First-principles data

Atomic site-swapping disorder in ruthenium monosilicide (space group Pm-3m, no. 221) (chemical long-range order 0.91 on a scale from 0 for random to 1 for ordered) was studied in DFT-PBEsol, where its typical distance from Ru to the nearest Ru equals 2.87 Å, its typical distance from Ru to the nearest Si equals 2.47 Å and its typical distance from Si to the nearest Si equals 2.82 Å.